DFT results

clean beta-phase Ga2O3(010) substrate after N2 adsorption, coverage 0.73 per nm², intact | r2SCAN+rVV10 (remark: the surface is metastable, as it has a lower form) | shortest bond from adsorbate N to surface Ga: 2.29 Å | largest change in N-N bond length on adsorption: -0.001 Å